DFT results

compound; case; theory; remark; IAO partial charge on Si in the ground state [e]
SiO2 on (001) silicon (model 3); "Si atom (bonded to 3 O at 1.63 to 1.65 Å and 1 Si at 2.40 Å; 1.5 Å from the defect's centre; 1.3 Å into the amorphous SiO2 from the interface) at an O vacancy (charge 0; 2.7 Å into the amorphous SiO2 from the interface) in a stack"; HSE06; one small model of the interface; 1.37
SiO2 on the (0001) and (000-1) surfaces of 4H-SiC; "Si atom (bonded to 3 O at 1.71 to 1.84 Å; 0.0 Å from the defect's centre; 4.7 Å into the amorphous SiO2 from the interface at the Si face (0001) of 4H-SiC) at a Si dangling bond (backed by three O) (charge -1; 4.7 Å into the amorphous SiO2 from the interface at the Si face (0001) of 4H-SiC) in a stack"; HSE06; one small model of the interface; 0.80